| formula | symmetry | case | theory | result |
|---|---|---|---|---|
| monoclinic Zr3MoC4 (zirconium molybdenum carbide) | C2/m | +1.5% uniaxial strain along [001] | DFT-r2SCAN | electronic density of states near the Fermi level (within about 0.2 eV) 0.350 states/eV per atom; E_strained − E_unstrained 3.536 meV/atom; uniaxial stress (+ tensile, − compressive) 6.299 GPa |
| hexagonal CrP (chromium monophosphide) | P63/mmc | started as wurtzite | DFT-PBE | electronic density of states near the Fermi level (within about 0.2 eV) 0.991 states/eV per atom; spin polarization ratio near the Fermi energy 30.63 %; largest on-site spin moment 1.436 μ_B |